We ran r2SCAN+U with independent particles and r2SCAN+U's gap, where absorption reaches 1 per μm on NaFeO$_{2}$ (P4$_{1}$2$_{1}$2) (remark: by direct transitions alone, 0.05 eV above the indirect gap) and found that its photon energy at which absorption reaches 1 per μm is 3.57 eV.
When YMn4Ga4Al4 (I4/mmm, #139) (wavelength: 555, thickness: 10) is calculated with r2SCAN, for the best-conducting or the mean polarisation (remark: above a zero of ε1 at 2.49 eV that is too damped to count), the energy of the lowest plasmon for the best-conducting or the mean polarisation is 16.10 eV.